{"compound": "RuNi", "space_group": "R-3m, No. 166", "system": "neutral point defect B_i, 32-site supercell, μ_Ni at the Ni-rich limit", "method": "r2SCAN meta-GGA", "defect formation enthalpy ΔHf [eV]": -0.30}